near-interfacial H_i defect in the SiO2-on-Si(001) structure (model #2), z = 5.3 Å into a-SiO2 (z = 0 at interface 1), nearest bonded atoms 1 O at q = +1 and 1 Si at q = -1
functional: HISS
remark: one site in one model; its depth differs with its charge; the same calculation in HSE06 missed its lab check
trap energy E_T − E_V for the +1/-1 transition, referenced to the Si valence band: 1.15 eV

α-cristobalite SiO2(101) with 4.9 single silanols per nm², band of the Si-O stretch of OH bonded to Si (mixed with the bend of OH bonded to Si; motion of the slab's own bonds; the lower in wavenumber of 2 such; 7 modes per cell), 1.6 nm² cell
functional: rev-vdW-DF2
remark: such values missed their lab check in r2SCAN+rVV10
harmonic band position averaged over modes with intensities as weights: 863 cm⁻¹

the gas-phase dissociative ionization e⁻ + SiOCl(OH) → SiO(OH)⁺ + Cl + 2 e⁻
functional: ωB97M-V//ωB97X-D3(BJ)
remark: not checked against measurements
reaction threshold energy from thermochemistry at 0 K: 13.62 eV

bare, unpassivated (110) RuAl, C atom (bonded to H, 2 C and Ru, and to Ru of the surface) of intact adsorbed Ru(EtCp)2, 1.00 nm⁻² coverage
functional: RPBE ΔSCF on r2SCAN+rVV10 geometries
remark: its lab check passed, but had no case like this; partly dissociated, with a bond stretched by over 18%; at best metastable, as a reacted form is lower
binding energy of the C 1s photoemission line (zero at the Fermi level, calibrated using one measured line): 284.77 eV